First-principles data

We ran PBEsol+SOC on Zr4Ni5Ag3Sn4 in P-43m and found that its density of states N(E) averaged over approximately E<sub>F</sub> ± 0.4 eV is 0.388 states/eV per atom.